HSE06+D3 gives InAlSe3 (space group Cmc21) a lattice constant a of 3.919 Å, a lattice constant b of 20.54 Å, a lattice constant c of 6.427 Å, a density of 4.862 g/cm³, a mean distance to the nearest neighbour of 2.442 Å and a shortest distance from Al to its first shell of neighbours of 2.357 Å.

DFT-HSE06 gives rhombohedral WLa₆O₁₂ (space group No. 148) a lattice constant a of 10.28 Å, a lattice constant c of 9.911 Å, a density of 6.646 g/cm³ and a mean distance to the nearest neighbour of 2.184 Å.

DFT-r2SCAN gives tetragonal SnPt₅Sb (space group No. 123) (under 3 GPa) a lattice constant a of 3.989 Å, a lattice constant c of 7.643 Å, a density of 16.60 g/cm³, a mean distance to the nearest neighbour of 2.721 Å, a shortest distance from Sn to its first shell of neighbours of 2.821 Å and a longest distance from Sn to its first shell of neighbours of 2.846 Å.

DFT-r2SCAN predicts that IrNi8 (space group I4/mmm) has a lattice constant a of 7.482 Å, a lattice constant c of 3.552 Å, a density of 11.05 g/cm³ and a mean distance to the nearest neighbour of 2.473 Å.

DFT-r2SCAN predicts that hexagonal Sc₃O (space group No. 182) has a lattice constant a of 5.649 Å, a lattice constant c of 5.213 Å, a density of 3.477 g/cm³, a mean distance to the nearest neighbour of 2.251 Å, a shortest distance from O to its first shell of neighbours of 2.251 Å and a longest distance from O to its first shell of neighbours of 2.251 Å.

DFT-HSE06 gives cubic TaBiBa₂O₆ (under 5 GPa) a lattice constant a of 8.498 Å, a density of 8.231 g/cm³, a mean distance to the nearest neighbour of 2.208 Å, a shortest distance from Ta to its first shell of neighbours of 1.969 Å, a longest distance from Ta to its first shell of neighbours of 1.969 Å and a change in volume of -3.236 %.

DFT-r2SCAN predicts that monoclinic ordered Hf₂Te₂.₅S₀.₅ (space group No. 12) (remark: doubtful) has a lattice constant a of 17.39 Å.

rev-vdW-DF2 gives trigonal ordered Hf₀.₆Ti₀.₄Se₁.₈Te₀.₂ (space group No. 156) a lattice constant a of 3.679 Å, a lattice constant c of 31.00 Å, a density of 6.716 g/cm³, a mean distance to the nearest neighbour of 2.640 Å, a shortest distance from Ti to its first shell of neighbours of 2.541 Å and a longest distance from Ti to its first shell of neighbours of 2.806 Å.